[AMSET without the carriers' screening of phonons (r2SCAN's bands fitted to HSE06's, with spin-orbit coupling)] Ba3Bi2 in #62, temperature: 300, bands: hse06, carriers: holes, doping: 19: AMSET thermopower at 300 K for 10¹⁹ cm⁻³ hole doping = 206 μV K⁻¹, (S²σ)_max for hole doping (AMSET, T = 300 K) = 2.7 μW/(cm K²), p-type PF_max (AMSET, best axis, 300 K) = 5.8 μW/(cm K²), AMSET peak σS² along the most favorable axis divided by σS² along the least favorable axis at equal p-type doping and 300 K = 4.9, peak p-type ZT at 300 K with an assumed lattice thermal conductivity = 0.08
[AMSET without the carriers' screening of phonons (r2SCAN's bands fitted to HSE06's, with spin-orbit coupling)] LiHf2Co2CuSn2 in #160, temperature: 300, bands: hse06, carriers: holes, doping: 19: AMSET thermopower at 300 K for 10¹⁹ cm⁻³ hole doping = 425 μV K⁻¹, (S²σ)_max for hole doping (AMSET, T = 300 K) = 92.5 μW/(cm K²), p-type PF_max (AMSET, best axis, 300 K) = 105.3 μW/(cm K²), AMSET peak σS² along the most favorable axis divided by σS² along the least favorable axis at equal p-type doping and 300 K = 1.2, peak p-type ZT at 300 K with an assumed lattice thermal conductivity = 1.15
[AMSET in r2SCAN] r-BN in R3m, temperature: 300, carriers: holes, doping: 19: AMSET thermopower at 300 K for 10¹⁹ cm⁻³ hole doping = 506 μV K⁻¹
[AMSET without the carriers' screening of phonons (r2SCAN's bands fitted to HSE06's, with spin-orbit coupling)] Tl4CaTe3 in #140, temperature: 300, bands: hse06, carriers: holes, doping: 19: AMSET thermopower at 300 K for 10¹⁹ cm⁻³ hole doping = 98 μV K⁻¹, (S²σ)_max for hole doping (AMSET, T = 300 K) = 2.4 μW/(cm K²), p-type PF_max (AMSET, best axis, 300 K) = 2.6 μW/(cm K²), AMSET peak σS² along the most favorable axis divided by σS² along the least favorable axis at equal p-type doping and 300 K = 1.2, peak p-type ZT at 300 K with an assumed lattice thermal conductivity = 0.07
[AMSET without the carriers' screening of phonons (r2SCAN's bands fitted to HSE06's, with spin-orbit coupling)] NaSn3P3 in Pmc21, temperature: 300, bands: hse06, carriers: holes, doping: 19: AMSET thermopower at 300 K for 10¹⁹ cm⁻³ hole doping = 352 μV K⁻¹, (S²σ)_max for hole doping (AMSET, T = 300 K) = 9.4 μW/(cm K²), p-type PF_max (AMSET, best axis, 300 K) = 11.7 μW/(cm K²), AMSET peak σS² along the most favorable axis divided by σS² along the least favorable axis at equal p-type doping and 300 K = 2.3, peak p-type ZT at 300 K with an assumed lattice thermal conductivity = 0.24
[AMSET without the carriers' screening of phonons (r2SCAN's bands fitted to HSE06's, with spin-orbit coupling)] BaTlBi in P3m1, temperature: 300, bands: hse06, carriers: holes, doping: 19: AMSET thermopower at 300 K for 10¹⁹ cm⁻³ hole doping = 233 μV K⁻¹
[AMSET (r2SCAN's bands fitted to HSE06's, with spin-orbit coupling)] wurtzite BeTe in P63mc, temperature: 300, bands: hse06, carriers: holes, doping: 19: AMSET thermopower at 300 K for 10¹⁹ cm⁻³ hole doping = 198 μV K⁻¹, (S²σ)_max for hole doping (AMSET, T = 300 K) = 13.9 μW/(cm K²), p-type PF_max (AMSET, best axis, 300 K) = 14.8 μW/(cm K²), AMSET peak σS² along the most favorable axis divided by σS² along the least favorable axis at equal p-type doping and 300 K = 1.0, peak p-type ZT at 300 K with an assumed lattice thermal conductivity = 0.21
[AMSET without the carriers' screening of phonons (r2SCAN's bands fitted to HSE06's, with spin-orbit coupling)] Ba3Bi4 in #43, temperature: 300, bands: hse06, carriers: holes, doping: 19: AMSET thermopower at 300 K for 10¹⁹ cm⁻³ hole doping = 344 μV K⁻¹, (S²σ)_max for hole doping (AMSET, T = 300 K) = 14.9 μW/(cm K²), p-type PF_max (AMSET, best axis, 300 K) = 26.9 μW/(cm K²), AMSET peak σS² along the most favorable axis divided by σS² along the least favorable axis at equal p-type doping and 300 K = 16.5, peak p-type ZT at 300 K with an assumed lattice thermal conductivity = 0.34
[AMSET without the carriers' screening of phonons (r2SCAN's bands fitted to HSE06's, with spin-orbit coupling)] CdSb2 in #98, temperature: 300, bands: hse06, carriers: holes, doping: 19: AMSET thermopower at 300 K for 10¹⁹ cm⁻³ hole doping = 234 μV K⁻¹, (S²σ)_max for hole doping (AMSET, T = 300 K) = 44.8 μW/(cm K²), p-type PF_max (AMSET, best axis, 300 K) = 53.7 μW/(cm K²), AMSET peak σS² along the most favorable axis divided by σS² along the least favorable axis at equal p-type doping and 300 K = 1.9, peak p-type ZT at 300 K with an assumed lattice thermal conductivity = 0.52
[AMSET without the carriers' screening of phonons (r2SCAN's bands fitted to HSE06's, with spin-orbit coupling)] Ba2AgBi in #225, temperature: 300, bands: hse06, carriers: holes, doping: 19: AMSET thermopower at 300 K for 10¹⁹ cm⁻³ hole doping = 278 μV K⁻¹
[AMSET without the carriers' screening of phonons (r2SCAN's bands fitted to HSE06's, with spin-orbit coupling)] half-Heusler ScNiBi, temperature: 300, bands: hse06, carriers: holes, doping: 19: AMSET thermopower at 300 K for 10¹⁹ cm⁻³ hole doping = 255 μV K⁻¹, (S²σ)_max for hole doping (AMSET, T = 300 K) = 34.5 μW/(cm K²), p-type PF_max (AMSET, best axis, 300 K) = 34.5 μW/(cm K²), AMSET peak σS² along the most favorable axis divided by σS² along the least favorable axis at equal p-type doping and 300 K = 1.0, peak p-type ZT at 300 K with an assumed lattice thermal conductivity = 0.63
[AMSET (r2SCAN's bands fitted to HSE06's, with spin-orbit coupling)] ordered In0.05Ga0.9Al0.05N in #25, temperature: 300, bands: hse06, carriers: holes, doping: 19: AMSET thermopower at 300 K for 10¹⁹ cm⁻³ hole doping = 228 μV K⁻¹, (S²σ)_max for hole doping (AMSET, T = 300 K) = 5.2 μW/(cm K²), p-type PF_max (AMSET, best axis, 300 K) = 12.7 μW/(cm K²), AMSET peak σS² along the most favorable axis divided by σS² along the least favorable axis at equal p-type doping and 300 K = 1000, peak p-type ZT at 300 K with an assumed lattice thermal conductivity = 0.15
[AMSET in r2SCAN with spin-orbit coupling] SrTi2O5 in #63, temperature: 300, carriers: holes, doping: 19: AMSET thermopower at 300 K for 10¹⁹ cm⁻³ hole doping = 388 μV K⁻¹
[AMSET without the carriers' screening of phonons (r2SCAN's bands fitted to HSE06's, with spin-orbit coupling)] CaAl2Si2-type BaMg2As2, temperature: 300, bands: hse06, carriers: holes, doping: 19: AMSET thermopower at 300 K for 10¹⁹ cm⁻³ hole doping = 271 μV K⁻¹, (S²σ)_max for hole doping (AMSET, T = 300 K) = 5.6 μW/(cm K²), p-type PF_max (AMSET, best axis, 300 K) = 5.9 μW/(cm K²), AMSET peak σS² along the most favorable axis divided by σS² along the least favorable axis at equal p-type doping and 300 K = 1.2, peak p-type ZT at 300 K with an assumed lattice thermal conductivity = 0.14
[AMSET without the carriers' screening of phonons (r2SCAN's bands fitted to HSE06's, with spin-orbit coupling)] 2H-LiTaSe2 in #194, temperature: 300, bands: hse06, carriers: holes, doping: 19: AMSET thermopower at 300 K for 10¹⁹ cm⁻³ hole doping = 219 μV K⁻¹, (S²σ)_max for hole doping (AMSET, T = 300 K) = 15.7 μW/(cm K²), p-type PF_max (AMSET, best axis, 300 K) = 24.8 μW/(cm K²), AMSET peak σS² along the most favorable axis divided by σS² along the least favorable axis at equal p-type doping and 300 K = 2.8, peak p-type ZT at 300 K with an assumed lattice thermal conductivity = 0.22